Computed values

| compound | case | method | remark | log10 of the forward rate constant from the adsorbed state (s⁻¹) at 250 °C |
|---|---|---|---|---|
| amorphous Si<sub>3</sub>N<sub>4</sub> film surface with NH<sub>2</sub> and NH site densities of 4.3 and 4.3 nm⁻², respectively | reaction Ru(C6H6)(chd) → Ru(C6H6)* + chd (Ru(C6H6)(chd) = (benzene)(1,3-cyclohexadiene)ruthenium) at a full inhibitor layer of acetic acid (bound by AcOH + NH2* → C2H3O2* + NH3; 4.3 per nm²), less one molecule per cell,, 1.16 nm² supercell, gas pressure 10 Pa | transition-state theory on rev-vdW-DF2//r2SCAN+rVV10 | not checked against measurements; from a constrained structure, not a true saddle; its edge-sharing tetrahedra may be unusually reactive; one patch of a glass that a learned potential made; the constraint may raise the top; the slab has a lower form; with estimated vibrations | -19.9 |
| a-SiO<sub>2</sub> (4.1 OH/nm²) | reaction O-[C4H12NSi]* + Hf(OiPr)4 → O-Hf(OiPr)3* + [C4H12NSi]OiPr (Hf(OiPr)4 = tetraisopropoxohafnium) at a full inhibitor layer of bis(dimethylamino)dimethylsilane (bound by SiMe2(NMe2)2 + H* → SiC4H12N* + C2H7N; 2.1 per nm²), less one molecule per cell,, 1.45 nm² supercell, gas pressure 10 Pa | transition-state theory on ωB97M-V//r2SCAN+rVV10 | not checked against measurements; an unconfirmed saddle; crowded by its periodic images; one patch of a glass that a learned potential made; the reference layer relaxed to a lower form; the slab has a lower form; with estimated vibrations | -2.4 |
| Ru (0001), bare | reaction Hf(OtBu)4 → C16H35HfO4* + H* (by C-H scission; Hf(OtBu)4 = tetrakis(tert-butoxo)hafnium) at a full inhibitor layer of acetylacetone (enol) (bound by Hacac → C5H7O2* + ½ H2; 2.5 per nm²), 1.57 nm² supercell, gas pressure 10 Pa | transition-state theory on rev-vdW-DF2//r2SCAN+rVV10 | not checked against measurements; the inhibitors move aside, over an unknown barrier; with estimated vibrations | -6.5 |
| a-HfO<sub>2</sub> (6.7 OH/nm²) | reaction O-[C5H13O2Si]* + Hf(OtBu)4 → O-Hf(OtBu)3* + [C5H13O2Si]OtBu* (Hf(OtBu)4 = tetrakis(tert-butoxo)hafnium) at a full inhibitor layer of trimethoxy(propyl)silane (bound by Si(nPr)(OMe)3 + H* → SiC5H13O2* + CH4O; 2.5 per nm²), less one molecule per cell,, 1.19 nm² supercell, gas pressure 10 Pa | transition-state theory on optB88-vdW//r2SCAN+rVV10 | not checked against measurements; an unconfirmed saddle; crowded by its periodic images; one patch of a glass that a learned potential made; with estimated vibrations | -10.4 |
| bare W(110) | reaction [C5H14NSi]* + Mo(NMe2)4 → NMe2* + [C5H14NSi]Mo(NMe2)3* (Mo(NMe2)4 = tetrakis(dimethylamido)molybdenum) at a full inhibitor layer of (dimethylamino)trimethylsilane (bound by SiMe3(NMe2) → SiC5H14N* + ½ H2; 2.0 per nm²), 1.48 nm² cell, gas at 10 Pa | transition-state theory on optB88-vdW//r2SCAN+rVV10 | not checked against measurements; with estimated vibrations | -17.1 |
| hydroxylated m-ZrO<sub>2</sub>(-111) surface (4.5 bridging OH/nm²) | reaction [C5H13O2Si]* + Ru(tmm)(CO)3 → [C5H13O2Si]Ru(tmm)(CO)2* + CO (Ru(tmm)(CO)3 = tricarbonyl(trimethylenemethane)ruthenium) at a full inhibitor layer of trimethoxy(propyl)silane (bound by Si(nPr)(OMe)3 + H* → SiC5H13O2* + CH4O; 2.3 per nm²), 1.33 nm² supercell, gas pressure 10 Pa | transition-state theory on optB88-vdW//r2SCAN+rVV10 | not checked against measurements; from a constrained structure, not a true saddle; with estimated vibrations | -30.4 |
| Cu (111), bare | reaction [C5HF6O2]* + Hf(NMe2)4 → NMe2* + [C5HF6O2]Hf(NMe2)3* (Hf(NMe2)4 = tetrakis(dimethylamido)hafnium) at a full inhibitor layer of hexafluoroacetylacetone (enol) (bound by Hhfac → C5HO2F6* + ½ H2; 2.7 per nm²), 1.48 nm² supercell, gas pressure 10 Pa | transition-state theory on rev-vdW-DF2//r2SCAN+rVV10 | not checked against measurements; from a constrained structure, not a true saddle; with estimated vibrations | -6.9 |
| bare Mo(110) | reaction Mo(PhEt)2 → Mo(PhEt)* + PhEt* (Mo(PhEt)2 = bis(ethylbenzene)molybdenum) at a full inhibitor layer of bis(dimethylamino)dimethylsilane (bound by SiMe2(NMe2)2 → SiC6H17N2* + ½ H2; 2.0 per nm²), 1.54 nm² cell, gas at 10 Pa | transition-state theory on rev-vdW-DF2//r2SCAN+rVV10 | not checked against measurements; a higher saddle may lie on the way; from a constrained structure, not a true saddle; the inhibitors move aside, over an unknown barrier; with estimated vibrations | -22.6 |
| a-Al<sub>2</sub>O<sub>3</sub> (7.2 OH/nm²) | reaction Mo(CO)6 → Mo(CO)5* + CO at a full inhibitor layer of benzotriazole (bound by benzotriazole + OH* → C6H4N3* + H2O; 3.6 per nm²), less one molecule per cell,, 1.11 nm² supercell, gas pressure 10 Pa | transition-state theory on HSE06-D3(BJ)//r2SCAN+rVV10 | not checked against measurements; one patch of a glass that a learned potential made; the slab has a lower form; with estimated vibrations | -1.9 |
| a-WO<sub>3</sub> with 4.1 OH/nm² (W native oxide model) | reaction HfCp(OMe)3 → Hf(C5H5)(OMe)2* + OMe* (HfCp(OMe)3 = (cyclopentadienyl)trimethoxohafnium), 1.46 nm² supercell, gas pressure 10 Pa | transition-state theory on rev-vdW-DF2//r2SCAN+rVV10 | this method missed its lab check on sticking probabilities; a lower path may exist; a structure isn't fully relaxed; one patch of a glass that a learned potential made; other bonds change too; the adsorbed molecule has a nearly broken bond; with estimated vibrations | 8.7 |
| bare TiN(100) slab | reaction Mo(NMe2)4 → Mo(NMe2)3* + NMe2* (Mo(NMe2)4 = tetrakis(dimethylamido)molybdenum), 1.16 nm² supercell, gas pressure 10 Pa | transition-state theory on rev-vdW-DF2//r2SCAN+rVV10 | this method missed its lab check on sticking probabilities; a higher saddle may lie on the way; a structure isn't fully relaxed; crowded by its periodic images; the path was followed in a higher electronic state; with estimated vibrations | 5.7 |
| a-Ta2O5 slab with 4.7 OH per nm² following Mo(CO)6 → Mo(CO)5(ads) + CO(g) | reaction Mo(CO)5* + H2 → Mo(CO)4(H2)* + CO, 1.27 nm² surface unit cell, gas-phase pressure of 10 Pa | transition-state theory on HSE06-D3(BJ)//r2SCAN+rVV10 | not checked against measurements; one patch of a glass that a learned potential made; the adsorbed and transition states count from slightly different forms of the surface; the ligand could probably leave far faster unaided; the reference surface relaxed to a lower form; the saddle may be that of another motion; the slab has a lower form | 3.9 |